Computed values

compound; system; method; remark; result
alpha-quartz SiO2(0001) bearing 9.7 geminal silanol groups per square nanometer; "Si atom (in C3H9Si; bonded to 3 C, and to O of the surface) of the adsorbed product of the step O-H* + SiMe3(NMe2) → O-SiMe3* + HNMe2, surface concentration Γ = 0.70 nm⁻²"; r²SCAN ΔSCF on r²SCAN+rVV10 geometries; "not checked against measurements; the product may have lower forms"; "chemical shift of the silicon 2p3/2 binding energy relative to Si with one N and 3 C neighbours in N,N-dimethyltrimethylsilylamine vapour 0.70 eV; initial-state part of the Si 2p3/2 shift (relative to Si bonded to N and 3 C in gaseous SiMe3(NMe2)) 1.18 eV; final-state (screening) part of the Si 2p3/2 shift (relative to Si bonded to N and 3 C in gaseous SiMe3(NMe2)) -0.48 eV"
amorphous Al2O3 with 7.2 OH per nm²; Si atom (bonded to 2 H and 2 Cl, and to O of the surface) of intact adsorbed SiH2Cl2, coverage 0.90 per nm²; r²SCAN ΔSCF on r²SCAN+rVV10 geometries; "not checked against measurements; one small patch, and a learned potential made the glass; the surface is metastable, as it has a lower form; a bond of the surface opens"; "Si 2p3/2 core-level shift relative to Si bonded to 2 H and 2 Cl in gas-phase SiH2Cl2 -1.47 eV; initial-state contribution to the Si 2p3/2 core-level shift relative to Si bonded to 2 H and 2 Cl in gas-phase SiH2Cl2 -0.37 eV; Si 2p3/2 final-state shift with respect to Si bonded to 2 H and 2 Cl in the free SiH2Cl2 molecule -1.10 eV"
Ru(0001), with a quarter layer of O in hcp hollows (2×2); Si atom (bonded to 2 C and 2 Cl) of intact adsorbed SiMe2Cl2, coverage 0.99 per nm²; r²SCAN ΔSCF on r²SCAN+rVV10 geometries; "not checked against measurements; at best metastable, as a reacted form is lower"; "core-level Si 2p3/2 binding-energy shift (relative to Si bonded to 2 C and 2 Cl in gaseous SiMe2Cl2, after adding the adsorbate-free surface's work function) -0.88 eV; initial-state part of the Si 2p3/2 shift (relative to Si bonded to 2 C and 2 Cl in gaseous SiMe2Cl2, after adding the adsorbate-free surface's work function) 0.95 eV; final-state (screening) part of the Si 2p3/2 shift (relative to Si bonded to 2 C and 2 Cl in gaseous SiMe2Cl2, after adding the adsorbate-free surface's work function) -1.83 eV"
bare non-crystalline InGaZnO4; Si atom (bonded to 2 H and 2 I, and to O of the surface) of intact adsorbed SiH2I2, surface concentration Γ = 0.86 nm⁻²; PBEsol ΔSCF on r²SCAN+rVV10 geometries; "not checked against measurements; one small patch, and a learned potential made the glass; at best metastable, as a reacted form is lower"; Si 2p3/2 core-level shift relative to Si bonded to 2 H and 2 I in gas-phase SiH2I2 -0.05 eV